Computed values

AM05 run on ordered Ba0.5Sr0.5Se0.25Te0.75 (Cmmm) finished: bulk modulus = 34 GPa
SevenNet-0 (machine-learned potential) run on Ba2SrTaO6 (C2/m) finished: bulk modulus = 85 GPa
PBEsol run on ordered CdSiSb1.5As0.5 (C2) finished: bulk modulus = 55 GPa
PET-OMat-S (machine-learned potential) run on Ni4Pd3Pt (I4/mmm) finished: bulk modulus = 185 GPa
PET-OMat-S (machine-learned potential) run on Ta2C (Pnma) finished: bulk modulus = 247 GPa
PBEsol run on MoTi3Si4 (Cmc2_1) finished: bulk modulus = 174 GPa
PET-OMat-S+D3(BJ) (machine-learned potential) run on Ga2InTe3 (Cm) finished: bulk modulus = 23 GPa
SOGGA run on ordered LuSe0.25S0.75 (Pm-3m) finished: bulk modulus = 111 GPa
MACE-MPA-0 (machine-learned potential) run on Sr2AlGeAs (P21/m) finished: bulk modulus = 33 GPa
EAM (force field) run on Ni4PtCo4 (I4/mmm) finished: bulk modulus = 185 GPa
PET-OMAD-S+D3(BJ) (machine-learned potential) run on ZnAlAsS (R3m) finished: bulk modulus = 75 GPa
SevenNet-0 (machine-learned potential) run on RhMn5 (P-62m) finished: bulk modulus = 309 GPa
r2SCAN run on La8Sb3As2S3 (C2/m) finished: bulk modulus = 66 GPa
PBEsol run on CoIrGe4 (P4/mmm) finished: bulk modulus = 147 GPa
rev-vdW-DF2 run on PdLi2I6 (P-31m) finished: bulk modulus = 14 GPa
PBEsol run on SnCuAu4Mg2 (R-3m) finished: bulk modulus = 106 GPa
PBEsol run on Sc9Bi3CN2 (P-3m1) finished: bulk modulus = 106 GPa
PET-MAD-S 1.6 (machine-learned potential) run on PbBa4At4 (C2/m) finished: bulk modulus = 10 GPa
PET-OMat-S (machine-learned potential) run on Ta6RhNi (Pm-3) finished: bulk modulus = 198 GPa
MACE-MPA-0+D3(BJ) (machine-learned potential) run on Ga3In3P2SbAs3 (P1) finished: bulk modulus = 64 GPa
EAM (force field) run on CuPt2Co (I4/mmm) finished: bulk modulus = 215 GPa
PET-OMat-S (machine-learned potential) run on Cu5Co (Pm) finished: bulk modulus = 150 GPa
r2SCAN run on InCo2Y2 (C2/c) finished: bulk modulus = 57 GPa
MACE-MPA-0 (machine-learned potential) run on Zn5Se2Te3 (Imm2) finished: bulk modulus = 47 GPa
rVV10 run on MoZrS2Te2 (Cm) finished: bulk modulus = 41 GPa
PET-OMat-S (machine-learned potential) run on Cu2AgNi (I4/mmm) finished: bulk modulus = 140 GPa
r2SCAN run on half-Heusler SnIrMn finished: bulk modulus = 129 GPa
PET-OMAD-S (machine-learned potential) run on AlGa2B2As5 (R3m) finished: bulk modulus = 84 GPa
PBEsol run on HfZn3Al2Ga (C2/m) finished: bulk modulus = 89 GPa
MACE-MPA-0 (machine-learned potential) run on CuPtFe (Imm2) finished: bulk modulus = 183 GPa
PBEsol run on Pt3Ca4 (R-3m) finished: bulk modulus = 61 GPa
rigid-ion Morse (force field) run on MgZnAl4O8 (Amm2) finished: bulk modulus = 233 GPa